First-principles data

Formula, System, Functional, Remark, Result
reaction Ru(C2H5)Cp(CO)2* → RuCp(CO)2* + C2H5* on Ru(10-15) precovered with 11.8 H per nm², cell cross-section 1.69 nm^2, optB88-vdW//rev-vdW-DF2, the same calculation in rev-vdW-DF2 missed its lab check on clean surfaces' barriers, "activation energy (Ea) relative to the adsorbed reactant state 0.51 eV; apparent activation barrier, referenced to the gas-phase reactant -1.39 eV"
conversion of surface-bound SiH(CH3)3 to surface-bound Si(CH3)3 and one H adatom on Ir(111) with acac preadsorbed at an areal density of 3.1 nm⁻², "1.61 nm² cell, acac: acetylacetonate", RPBE//rev-vdW-DF2, "the layer has a lower arrangement that the search missed; the barrier may be too high, as the path starts above the reactants' lowest state; the layer rearranges into a higher form than its reference, and a lower one may exist; the search may have missed a lower arrangement of the layer; the reactant is unbound in this method, so this means little", activation energy (Ea) relative to the adsorbed reactant state 3.13 eV
reaction Rh(CH2CHCHCH2)(Cp)* → Rh(CH2CHCHCH2)* + (Cp)* on Rh(111) precovered with 12.7 H per nm², cell cross-section 1.57 nm^2, RPBE//rev-vdW-DF2, "an adsorbate's ring lies on the surface, and has nearly left its metal; an adsorbed state may be short-lived; the reactant is unbound in this method, so this means little", activation energy (Ea) relative to the adsorbed reactant state 0.00 eV